Calculated properties

Sb2Ga2PAs3 [#8] was studied in PBE+D3 (remark: doubtful), where its density of states within about 0.2 eV of the Fermi level equals 0.095 states/eV per atom.
Within LDA (VWN), In2F [#164] is found to have a density of states within about 0.2 eV of the Fermi level of 0.263 states/eV per atom and a mean Fermi velocity of 10.72 10⁵ m/s.
Within GGA-PBE, L12 Pt3Ni [#221] (remark: not the ground state) is found to have a density of states within about 0.2 eV of the Fermi level of 1.650 states/eV per atom, a spin polarisation near the Fermi level of -44.31 %, a shear modulus (Hill average) of 83.14 GPa, a Young's modulus (Hill average) of 222.9 GPa, an elastic constant C11 of 316.2 GPa and an elastic constant C12 of 191.4 GPa.
PbGaHf6 [#200] was studied in LDA (VWN), where its density of states within about 0.2 eV of the Fermi level equals 1.055 states/eV per atom.